formula	symmetry	case	functional	remark	result	measured
HfNbSeSTe2	-	sheet, +2.4% uniaxial strain in its plane, at right angles to a shortest lattice vector	LDA	-	workfunction 5.02 eV	-
WMo₂ReS₈	P6̄m2	-	revPBE	doubtful: it includes the strain energy of another functional's geometry	E_f -0.59 eV per atom	-
Si₂CGe	P3m1	-	PET-OMat-S (machine-learned potential)	without LO-TO splitting	top zone-centre optical mode 679 1/cm	-
ScInN₂	R3̄m	+2% biaxial strain in the (0001) plane	PBEsol	-	out-of-plane strain normal to (0001) -1.133 %	-
6H-ZnS	-	-4.5% biaxial strain in the (0001) plane	PBE+D3(BJ)+U	-	conduction-band effective mass 0.19 m_0	unstrained ZnS (hexagonal (C6v)): electron mass 0.28 m_e (single crystal)
AgCrSeTe	R3m	-1.5% biaxial strain in the (0001) plane	MS2	-	highest spin magnetic moment among all atomic sites 2.717 μ_B	-
GeBi₂Se₂Te₂	Imm2	-	PBE	-	E_f -0.14 eV per atom	-
W2MoSi6	C2/m	-1.2% uniaxial strain along [001]	PBE	-	volume 13.5 Å3/atom	-
LaCrGe₃	P6₃/mmc	spins alternating (0001) planes	PBEsol	doubtful: it includes the strain energy of another functional's geometry	energy relative to the FM-initialized state 117.0 meV per Cr atom	-
GeSiO₄	I4̄	-3% biaxial strain in the (001) plane	PBE0	-	calculated minimum direct band gap 7.434 eV	-
wurtzite CdSe	P63mc	+2.4% biaxial strain in the (0001) plane, other dimensions held	PBE	without LO-TO splitting	top zone-centre optical mode 164 1/cm	-
CaCuOS	Pmmm	-	PW91	doubtful	electronic density of states near the Fermi level (within about 0.2 eV) 0.229 states/eV per atom	-
PbZnSe₂	P6₃mc	-	PBE	-	conduction-band effective mass 0.26 m_0	-
PtAl2	I4/mmm	on the lattice of CoAl2	PBE	-	electronic density of states near the Fermi level (within about 0.2 eV) 0.365 states/eV per atom; average Fermi velocity 6.237 10⁵ m/s; C11 244.1 GPa; C12 295.5 GPa; C13 324.1 GPa; C33 169.1 GPa	-
Ca2Y2CAs2	P-6m2	-	PBEsol	-	a-axis lattice constant 4.157 angstrom; lattice parameter c 11.76 angstrom; theoretical density 3.961 g/cc; average nearest-neighbor distance 2.658 angstrom; shortest bond length from Ca to its first coordination sphere 2.530 angstrom; maximum distance from Ca to its first-shell neighbors 2.530 angstrom	-
Pb2SbTaO6	Fm-3m	-	SevenNet-l3i5 (machine-learned potential)	without LO-TO splitting	top zone-centre optical mode 716 1/cm	-
GaGeSbSe₄	I4̄m2	-	LDA	-	E_f -0.20 eV per atom	-
Hf2ZrGeO8	Cm	on the lattice of Hf2TiGeO8	r2SCAN	doubtful	directionally averaged hole effective mass (harmonic mean) 4.670 m_0	-
Co₃NiSi₄	R3	-	LDA	-	volume 10.4 Å3/atom	-
AlB3N2Sb2	P3m1	-	r2SCAN+rVV10	-	volume 14.6 Å3/atom	-
Ni2SiAl	P4/mmm	on the lattice of Ni2GaAl	r2SCAN	-	net magnetic moment μ 0.00 μB per atom	-
TiMo₂SnSe₈	C2/m	on the lattice of TiMo2SnS8	r2SCAN	-	electronic density of states near the Fermi level (within about 0.4 eV) 0.463 states/eV per atom	-
BiTaO₄	Cmmm	-	PBE	-	E_f -2.10 eV per atom	-
SnGeSiSe6	Cc	-	PBE	-	conduction-band effective mass 0.33 m_0	-
SnSSe	-	sheet	PW91	doubtful	E_vac − E_VBM 6.02 eV	-
MnBi2Te4	-	sheet	vdW-DF	-	highest spin magnetic moment among all atomic sites 4.427 μ_B	-
GeSi₂O₆	C222	+1.6% uniaxial strain along [100], other dimensions held	PBE	-	σ_uniaxial (tensile > 0) 3.003 GPa	-
NbVN₂	Pmm2	-	PBE	-	a-axis lattice constant 2.776 angstrom; unit-cell parameter b 2.868 angstrom; lattice parameter c 4.940 angstrom; theoretical density 7.258 g/cc; average nearest-neighbor distance 2.136 angstrom; shortest bond length from N to its first coordination sphere 2.111 angstrom	-
W₂Mo₂S₅Se₃	P3m1	-	HSE06@PBE	-	calculated bandgap 1.01 eV	-
Hg₂Cd₅S₆Te	R3m	-	PBE+D3	without LO-TO splitting	top zone-centre optical mode 292 1/cm	-
1T-HfS2	P-3m1	-1.5% biaxial strain in the (0001) plane	LDA	-	volume 20.2 Å3/atom	-
PbSnSe3	R3m	-	TPSS	doubtful: it includes the strain energy of another functional's geometry	E_f -0.38 eV per atom	-